DFT results

crystal & symmetry & system & theory & result \\
\hline
YAu$_{3}$P & P4mm & - & r²SCAN & N(E) within ~0.2 eV of E$_{F}$ 0.304 states/eV per atom; direction-averaged Drude plasma frequency 4.627 eV; free-carrier plasma energy in the ab plane 4.351 eV; c-axis unscreened plasma energy 5.133 eV; bulk resistivity × MFP, directional mean 18.73 10⁻¹⁶ Ω m²; basal-plane resistivity scaling figure of merit (ρ$_{0λ}$) 19.63 10⁻¹⁶ Ω m² \\
ScZrRuPt & F-43m & +2% biaxial strain in the (001) plane, other dimensions held & GGA-PBEsol & N(E) within ~0.2 eV of E$_{F}$ 0.735 states/eV per atom; average v$_{F}$ 4.428 10⁵ m/s; E$_{strain}$ 13.91 meV per atom; direction-averaged in-plane stress σ$_{ip}$ (positive for tension) 6.245 GPa \\
TaRu3In2 & P4/mmm & - & HSE & N(E) within ~0.2 eV of E$_{F}$ 0.260 states/eV per atom \\
GdNi$_{4}$In & F$\bar{4}$3m & - & PBEsol+SOC & N(E) within ~0.2 eV of E$_{F}$ 0.677 states/eV per atom; maximum site-projected spin moment 6.737 μB; largest magnitude of the atomic orbital moment μ$_{L}$ 0.035 μB \\
Pt$_{2}$AuLi$_{3}$ & P4/mmm & external pressure of 3 GPa & DFT-LDA & N(E) within ~0.2 eV of E$_{F}$ 0.316 states/eV per atom \\
VCo$_{3}$Ga$_{4}$ & P4/mmm & - & DFT-LDA & N(E) within ~0.2 eV of E$_{F}$ 0.610 states/eV per atom \\
Sc$_{3}$CuAl$_{2}$ & P4/mmm & - & r2SCAN-L & N(E) within ~0.2 eV of E$_{F}$ 0.618 states/eV per atom \\
Ti2Ru3Ni & R-3m & - & r²SCAN & N(E) within ~0.2 eV of E$_{F}$ 1.147 states/eV per atom; direction-averaged Drude plasma frequency 3.354 eV; free-carrier plasma energy in the ab plane 3.470 eV; c-axis unscreened plasma energy 3.108 eV; bulk resistivity × MFP, directional mean 9.882 10⁻¹⁶ Ω m²; basal-plane resistivity scaling figure of merit (ρ$_{0λ}$) 9.441 10⁻¹⁶ Ω m² \\